CuAu-ordered GaP0.5As0.5, -3% (001) biaxial strain, out-of-plane dimension fixed | PBEsol | average distance from each atom to its closest neighbor 2.339 Å | shortest As–neighbor distance in the first coordination shell 2.385 Å | d_max from As to its first coordination shell 2.385 Å
aluminum antimonide in P4/mmm, No. 123, in the unit cell of GaSb | r²SCAN | average distance from each atom to its closest neighbor 2.686 Å | average distance from the Al site to its 6 nearest neighbors 2.883 Å
TiSe in P63/mmc, +2.4% biaxial strain in the (0001) plane, other dimensions held | PBEsol | average distance from each atom to its closest neighbor 2.606 Å | shortest Ti–neighbor distance in the first coordination shell 2.606 Å | d_max from Ti to its first coordination shell 2.606 Å
In2AlSb3 (indium aluminum antimonide) in I-4m2, No. 119, in the unit cell of Ga2AlSb3 | PBEsol | average distance from each atom to its closest neighbor 2.636 Å | average distance from the In site to its 4 nearest neighbors 2.696 Å
CoAuC4 (cobalt gold carbide) in R-3m, No. 166, in the unit cell of CoNiC4 | PBEsol | average distance from each atom to its closest neighbor 1.891 Å | average distance from the Au site to its 8 nearest neighbors 2.049 Å
WFe2Al intermetallic in Fm-3m, No. 225, in the unit cell of NbFe2Al | PBE | average distance from each atom to its closest neighbor 2.563 Å | average distance from the W site to its 8 nearest neighbors 2.563 Å
Ta4C3N in Fmm2, No. 42, +1.12% shear, axes [100] and [010] | PBEsol | average distance from each atom to its closest neighbor 2.225 Å | shortest N–neighbor distance in the first coordination shell 2.227 Å | d_max from N to its first coordination shell 2.268 Å
HfSi5N8 in R-3m, No. 166, in the unit cell of GeSi5N8 | PBEsol | average distance from each atom to its closest neighbor 1.798 Å | average distance from the Hf site to its 6 nearest neighbors 2.039 Å